SevenNet-l3i5 (machine-learned potential) run on ordered Cd₀.₄Hg₀.₂Mg₀.₄S₀.₈Se₀.₂ (No. 44) (remark: doubtful: the cell and its end members may not have kept one structure) finished: E_mix (ref. Cd₃Mg₂S₄Se and Hg₃Mg₂S₄Se, both Imm2) = -0.992 meV per atom